{"compound": "beta-gallium oxide", "system": "Al_{Ga}–F_{O}", "method": "hybrid DFT (HSE06)", "binding energy (positive if they attract) (Fermi level at the host's own trapped hole's level) [eV]": 0.00, "binding energy (positive if they attract) (Fermi level at mid-gap) [eV]": 0.00, "binding energy (positive if they attract) (Fermi level at the conduction band's bottom) [eV]": 0.00, "binding energy (positive if they attract) (between neutral defects) [eV]": 0.00}
{"compound": "zinc-blende ZnSe", "space_group": "F-43m", "system": "Al on Zn's site next to a vacancy of Zn", "method": "DFT (r2SCAN)", "binding energy (positive if they attract) (Al_Zn(+1) + v_Zn(-1) → Al_Zn–v_Zn(0)) [eV]": 0.56, "binding energy (positive if they attract) (Al_Zn(+1) + v_Zn(-2) → Al_Zn–v_Zn(-1)) [eV]": 0.82}
{"compound": "m-hafnium oxide", "system": "Al_{Hf}–Mg_{Hf}", "method": "DFT (r2SCAN)", "binding energy (positive if they attract) (Al_Hf(-1) + Mg_Hf(-2) → Al_Hf–Mg_Hf(-3)) [eV]": -0.19}
{"compound": "rutile GeO2", "space_group": "P42/mnm", "system": "Al on Ge's site next to Ga on Ge's site", "method": "hybrid DFT (HSE06)", "binding energy (positive if they attract) (Al_Ge(0) + Ga_Ge(0) → Al_Ge–Ga_Ge(0)) [eV]": 0.25, "binding energy (positive if they attract) (Al_Ge(0) + Ga_Ge(-1) → Al_Ge–Ga_Ge(-1)) [eV]": 0.25, "binding energy (positive if they attract) (Al_Ge(-1) + Ga_Ge(-1) → Al_Ge–Ga_Ge(-2)) [eV]": -0.36}
{"compound": "wurtzite zinc oxide", "system": "F_{O}–Li_{Zn}", "method": "hybrid DFT (HSE06)", "remark": "Li_Zn probably holds its hole too weakly here", "binding energy (positive if they attract) (Fermi level at mid-gap) [eV]": 0.90, "binding energy (positive if they attract) (Fermi level at the conduction band's bottom) [eV]": 0.90}
{"compound": "cubic yttrium oxide", "space_group": "Ia3̄", "system": "Ge_{Y}–V_{O}", "method": "DFT (r2SCAN)", "remark": "some electrons of Ge_Y(-3) may be the host's own", "binding energy (positive if they attract) (Ge_Y(-3) + v_O(0) → Ge_Y–v_O(-3)) [eV]": 2.00}
{"compound": "alpha-gallium nitride", "system": "Cd_{Ga}–Gaᵢ", "method": "DFT (r2SCAN)", "binding energy (positive if they attract) (Cd_Ga(-1) + Ga_i(+3) → Cd_Ga–Ga_i(+2)) [eV]": 2.39, "binding energy (positive if they attract) (Cd_Ga(-1) + Ga_i(+1) → Cd_Ga–Ga_i(0)) [eV]": 0.92}
{"compound": "α-alumina", "space_group": "R3̄c", "system": "Ca_{Al}–Cuᵢ", "method": "hybrid DFT (HSE06)", "binding energy (positive if they attract) (Fermi level at mid-gap) [eV]": 0.68, "binding energy (positive if they attract) (between neutral defects) [eV]": 7.40}